Within r2SCAN meta-GGA, a (110) thin film of NiPt2Y3 (~12 Å thick ({110} of the parent cubic lattice)) is found to have a WF of 3.25 eV.
A (11-20) thin film of Bi2SnHg (approximately 9 Å thick, {110} in cubic notation, with magnesium replacing the outermost mercury) was studied in DFT (PBEsol), where its WF equals 4.17 eV.
Within HSE12s, the (101) surface of Ni5Ga4Al (space group P4/mmm) (8.5 Å film) is found to have a WF of 4.60 eV.
The (1 1 0) facet of Y8Ca (space group I4/mmm, #139) (film thickness 7.5 Å) was studied in r2SCAN+SOC, where its WF equals 2.78 eV.
Within HSEsol, the (1 1 0) facet of Nb2Ti (space group I4/mmm, #139) (film thickness 11.5 Å) is found to have a WF of 4.74 eV.
The (1 1 0) facet of MoW2Nb (space group Fm-3m, #225) (film thickness 6.7 Å) was studied in DFT (PBEsol), where its WF equals 4.76 eV.
The (1 1 0) facet of Cu7Ag3 (space group P4/mmm, #123) (film thickness 6.0 Å) was studied in HSE12s, where its WF equals 4.38 eV.
Within r2SCAN meta-GGA, the (0 0 1) facet of Ir4LaGe6 (space group I-42m, #121) (film thickness 13.4 Å) is found to have a WF of 4.87 eV.